DFT-LDA gives PbCdBr$_2$I$_2$ (C2/m, No. 12) an electron effective mass m* of 0.34 m_e.
optB88-vdW gives the (110) surface of CoNiCu (P4mm) (5.2 Å film) a mean density of states in a window of roughly ±0.2 eV centred on E$_F$ of 1.415 states/eV per atom, a spin polarization near E$_F$ of -75.52 % and a maximum local spin moment of 1.855 Bohr magnetons.
r2SCAN meta-GGA gives the point defect S$_{\mathrm{As}}$ in In$_4$AsSb$_3$ (P-1, No. 2) (sublattice concentration 1/4) a substitution energy of -1.07 eV.
HSE06 hybrid DFT predicts that a (001) thin film of Mg$_2$Pd$_2$Ga$_3$ (ca. 12 Å thick, in the ordered crystal's own setting, outermost Ga sites occupied by In) has a vacuum work function of 3.86 eV.
r2SCAN meta-GGA predicts that the (001) surface of TaTi$_4$C$_5$ (I4/m, No. 87) (6.5 Å thick film) has a surface energy γ of 1.78 J/m^2.
r2SCAN-L gives the point defect Ga$_{\mathrm{Sn}}$ in Zr$_6$AuSn (Pm-3, No. 200) (sublattice concentration 1/4) a mean density of states in a window of roughly ±0.4 eV centred on E$_F$ of 0.884 states/eV per atom.
r2SCAN meta-GGA gives the (100) surface of CeCu2Si2 (I4/mmm) (d_slab = 4.0 Å) a vacuum work function of 3.83 eV.
optPBE-vdW predicts that the (10-10) surface of LaPdIn (P-62m, No. 189) (19.7 Å thick film) has a mean density of states in a window of roughly ±0.2 eV centred on E$_F$ of 0.826 states/eV per atom.
BEEF-vdW predicts that MnCoB$_2$ (Pmc2$_1$, No. 26) has a mean density of states in a window of roughly ±0.4 eV centred on E$_F$ of 0.679 states/eV per atom, a spin polarization near E$_F$ of -36.59 % and a maximum local spin moment of 1.842 Bohr magnetons.
r2SCAN+SOC predicts that Ti2Ge (I4/mcm) has a mean density of states in a window of roughly ±0.4 eV centred on E$_F$ of 0.570 states/eV per atom.
BLYP gives Si substituting for C in γ-MoC (P-6m2) (1 in 18) a mean density of states in a window of roughly ±0.4 eV centred on E$_F$ of 0.266 states/eV per atom.
r2SCAN meta-GGA gives PdAgF$_4$ (P2$_1$/c, No. 14) a length of lattice vector a of 5.863 Å, a b lattice parameter of 5.217 Å and a lattice parameter c of 5.846 Å.